crystal  symmetry  case  method  remark  result  lab value
trigonal C1 N1 Ta4  P312  +1.6% biaxial strain in the (11-20) plane  PET-MAD-S 1.6 (machine-learned potential)  -  E_strain 8.681 meV/atom; ⟨σ∥⟩ (tension positive) 6.398 GPa  -
rhombohedral Cu3 Pd3 Sn2  R3m  -  PET-OMat-S (machine-learned potential)  -  G_VRH 17.86 GPa; isotropic Young's modulus in the Voigt–Reuss–Hill (VRH) scheme 51.20 GPa; elastic tensor component C11 192.6 GPa; elastic tensor component C12 112.9 GPa; elastic tensor component C13 86.50 GPa; elastic tensor component C33 193.4 GPa  -
hexagonal In1 Mn1 Pt1  P63/mmc  -  PET-OMat-S (machine-learned potential)  -  formation energy per atom -0.25 eV per atom  -
trigonal Co1 Ir2  P-3m1  +1% biaxial strain in the (0001) plane  DFT (r2SCAN)  -  density of states within about 0.2 eV of the Fermi energy 0.968 states/eV per atom; mean magnitude of the group velocity on the Fermi surface 4.777 10⁵ m/s; near-EF spin polarization -21.68 %; maximum atom-resolved spin moment 1.835 μB  -
LiPF6  R-3  +2% biaxial strain in the (0001) plane  HSE06@PBE  -  theoretical minimum direct energy gap 9.979 eV  -
Ga1 Sb1 Se2 Te1  -  atomically thin sheet, +0.5% biaxial strain in its plane  DFT-LDA  -  E_strain 0.342 meV/atom; average in-plane stress (tensile positive) 0.507 N/m  -
orthorhombic Al1 B3 N4  Amm2  -  hybrid DFT (HSE06)  -  theoretical energy band gap 3.94 eV  -
tetragonal Hf1 O4 Sn1  I41/a  on the lattice of SnGeO4  optB88-vdW  doubtful  hole eff. mass (directional harmonic avg.) 2.028 m_e  -
Ni2Cu2N  P4/mmm  +1.6% uniaxial strain along [110], other dimensions held  DFT (PBE)  -  net magnetic moment μ 0.08 μB per atom  -
orthorhombic magnesium metasilicate  Pbcn  -  HSE06@PBE  -  theoretical energy band gap 6.77 eV  MgSiO3 (enstatite, Pbca): band gap 8.8 eV (300 K, normal-incidence specular reflectance)
Pt4InGa  P-6m2  -  DFT (PBE)  -  density of states within about 0.2 eV of the Fermi energy 0.283 states/eV per atom  -
CsI  Fm-3m  -  DFT (PBEsol)  -  total (electronic + ionic) dielectric constant 5.5  CsI (Pm-3m): static permittivity 6.31 (298 K, at 1.6 kHz)
Ni4AgAuSn2  R3m  -  DFT (PBEsol)  -  ρ_calc 11.14 g/cm^3; ⟨dNN⟩ 2.644 Å; a-axis lattice constant 4.340 Å; lattice parameter c 21.29 Å; mean Au-site bond distance (CN = 8) 2.659 Å  -
tetragonal Li2 Mg1 Nb2 O7  I4/mmm  -  DFT-LDA  -  hole eff. mass (directional harmonic avg.) 1.843 m_e  -
rhombohedral Al1 Au1 O4 Zn1  R3m  at 8 GPa  DFT-LDA  -  mean atomic volume 10.6 A^3/atom  -
zincite (zinc(II) oxide)  -  -  DFT (PBEsol)  -  elastic Debye temperature θD 393.6 K  Debye temperature 410 K (zincite, polycrystal, 298 K, from elastic constants, 99% dense)